DFT results

Compound; Symmetry; Case; Functional; Remark; CBM effective mass [mₑ]
Au4 Br1 N1; P-43m, no. 215; -; GGA-PBEsol; -; 0.48
KSrHfBiO6; F-43m; +1.5% biaxial strain in the (111) plane, other dimensions held; GGA-PBE; doubtful; 0.27